Calculated properties

* aqueous-phase [TeO(HO<sub>2</sub>)(OH)<sub>4</sub>]−, octahedral, singlet, ligand bound by 1 O, protonated at O; ligand, in any protonation state: peroxide: B3LYP-D4/C-PCM with no outer waters highest ν<sub>harm</sub> 3748 1/cm
* [InCl<sub>3</sub>(H<sub>2</sub>O)<sub>3</sub>] in aqueous solution, six-coordinate, distorted octahedral, singlet spin state: B3LYP-D4/C-PCM with no outer waters highest ν<sub>harm</sub> 3809 1/cm
* [Ge(OH)<sub>2</sub>(H<sub>2</sub>O)] in aqueous solution, trigonal-pyramidal geometry, singlet state: B3LYP-D4/C-PCM with no outer waters highest ν<sub>harm</sub> 3801 1/cm
* [Ru(C<sub>6</sub>H<sub>6</sub>NO<sub>6</sub>)(H<sub>2</sub>O)<sub>2</sub>] in aqueous solution, octahedral, doublet, ligand bound by 1 amine N and 3 carboxyl O; ligand, in any protonation state: nitrilotriacetate: B3LYP-D4/C-PCM with no outer waters highest ν<sub>harm</sub> 3806 1/cm
* aqueous-phase [Cu(C<sub>4</sub>H<sub>4</sub>O<sub>6</sub>)(H<sub>2</sub>O)<sub>2</sub>]−, roughly seesaw, singlet, ligand bound by 2 alcohol OH, protonated at coordinated alcohol O ×2; ligand, in any protonation state: L-tartrate: B3LYP-D4/C-PCM with no outer waters highest ν<sub>harm</sub> 3802 1/cm
* C<sub>4</sub>H<sub>14</sub>N<sub>3</sub>(1+) (solvent: water), singlet, protonated at amine N; ligand, in any protonation state: diethylenetriamine: B3LYP-D4/C-PCM with no outer waters highest ν<sub>harm</sub> 3580 1/cm
* [Nb(C<sub>6</sub>H<sub>6</sub>O<sub>7</sub>)(OH)<sub>3</sub>] in aqueous solution, distorted octahedral, singlet, ligand bound by 1 alcohol O and 2 carboxyl O, protonated at carboxyl O ×2; ligand, in any protonation state: citrate: B3LYP-D4/C-PCM with no outer waters highest ν<sub>harm</sub> 3794 1/cm
* [Ru(H<sub>2</sub>NSO<sub>3</sub>)(H<sub>2</sub>O)<sub>5</sub>]²⁺ complex in water, octahedral, doublet, ligand bound by 1 amide N; ligand, in any protonation state: sulfamate: B3LYP-D4/C-PCM with no outer waters highest ν<sub>harm</sub> 3780 1/cm
* aqueous [Ru(C6H4NO2)(H2O)4]²⁺, octahedral, doublet, ligand bound by 1 carboxyl O and 1 ring N; ligand, in any protonation state: picolinate: B3LYP-D4/C-PCM with no outer waters highest ν<sub>harm</sub> 3792 1/cm
* C<sub>4</sub>H<sub>8</sub>NO<sub>4</sub>(1+) (solvent: water), singlet, protonated at amine N and carboxyl O ×2; ligand, in any protonation state: L-aspartate: B3LYP-D4/C-PCM with no outer waters highest ν<sub>harm</sub> 3687 1/cm
* [LaCl<sub>2</sub>(H<sub>2</sub>O)<sub>7</sub>]⁺ dissolved in water, capped square antiprismatic, singlet: B3LYP-D4/C-PCM with no outer waters highest ν<sub>harm</sub> 3830 1/cm
* [Ir(OH)<sub>6</sub>]²⁻(aq), octahedral, S = 1/2: B3LYP-D4/C-PCM with no outer waters highest ν<sub>harm</sub> 3785 1/cm